MoRu2Ni [P-6m2]; MS1; formation energy 0.17 eV/atom
W3Nb [Pmm2]; DFT-r2SCAN; resistivity at 300 K 44.2 μΩ cm
Ba2Zn3Si [P-6m2]; AM05; volume 26.7 Å³/atom
fluorite calcium fluoride, +2% biaxial strain parallel to (110); DFT-PBEsol; computed band gap 7.07 eV [lab value: unstrained CaF2 (fluorite, Fm-3m): band gap 12.0 eV]